crystal & symmetry & case & theory & remark & result \\
\hline
Au2 Bi2 Sn1 & P21/m & (010) slab, 4.3 Å thick layer & DFT-HSE06 & doubtful & electron work function 4.2 eV \\
In1 Zr2 & C2/m & - & optB88-vdW & doubtful: it includes the strain energy of another functional's geometry & ΔHf -0.2 eV per atom \\
Hf1 S1 Se5 Zr2 & P3m1 & arsenic replacing selenium (site 3 of 5), 1 of 20 replaced & HSE06+D3(BJ) & doubtful & computed maximum bandgap in the neighbourhood of the Fermi energy 0.635 eV; cell spin magnetic moment 0.000 μB; highest spin moment of any atom 0.000 μB \\
TaV2Si6 & C222 & - & r2SCAN+SOC & - & atomic volume 13 Å^3/atom \\
Bi1 Ca2 O6 Sb1 & R3 & hafnium replacing bismuth, 1 of 4 replaced & DFT-r2SCAN & - & computed maximum bandgap in the neighbourhood of the Fermi energy 2.573 eV; computed gap between the highest occupied and lowest unoccupied levels 0.000 eV \\
YSc2AlN4 & C2/m & neutral Y-on-Al antisite, 32-atom cell & DFT-r2SCAN & - & computed maximum bandgap in the neighbourhood of the Fermi energy 0.664 eV; computed gap between the highest occupied and lowest unoccupied levels 0.664 eV \\
Fe2 Lu1 & P63/mmc & titanium replacing lutetium, 25% Ti doping & DFT-PBEsol & doubtful & lattice constant a 4.891 Å; cell parameter along the c axis 7.999 Å; avg. dopant–NN distance (16 neighbors) 2.876 Å; ΔV/V (per-atom volumes) -3.479 % \\
Ag1 Cu2 S8 Ti3 & R-3m & - & DFT-PBEsol & - & elastic modulus C33 152.3 GPa; elastic modulus C44 16.56 GPa; maximum zone-centre phonon frequency ω_max of the modelled cell 389.3 1/cm; energy of mixing ΔE_mix (reference states: Ti3Cu3S8 and Ti3Ag3S8, both in space group R-3m) -0.471 meV/atom; Hill-averaged Poisson ratio 0.373; vL (polycrystal) 5.551 km s⁻¹ \\